reaction Ru(CH2CHCHCH2)(PhEt)* → Ru(cyclo[C(CH2CH2)CHCHCHCHCH])(CH2CHCHCH2)* + H* on Ru(10-15) precovered with 5.9 O per nm², 1.69 nm² cell, PhEt: ethylbenzene by optB88-vdW//rev-vdW-DF2 (remark: the same calculation in rev-vdW-DF2 missed its lab check on clean surfaces' barriers; the layer rearranges into a higher form than its reference, and a lower one may exist; the search may have missed a lower arrangement of the layer) => E_TS − E_IS, with the adsorbed reactant as initial state 0.64 eV, transition-state energy referenced to the vapor-phase reactant -2.34 eV
non-crystalline GeSe2, one Xe atom, at one cell's bottleneck, in a ring of 10 Ge and 10 Se atoms, centred 2.48 Å from the nearest atom of the undisturbed glass, closest contact Xe to Se 3.20 Å by r²SCAN+rVV10 (remark: a learned potential made the glass; the top is approximate, as no saddle converged) => jump length across the barrier 6.3 Å, max net atomic shift over the hop (glass atoms only) 0.7 Å, migration energy E_m for that individual jump from its shallower side, computed with coarser settings 0.96 eV, diffusion barrier of that individual hop from its more stable site, with coarser settings 1.06 eV